Computed values

Formula & Space group & Theory & Formation energy [eV/atom] \\
\hline
orthorhombic C$_{2}$KLi & Pmmn & r2SCAN meta-GGA & 0.01 \\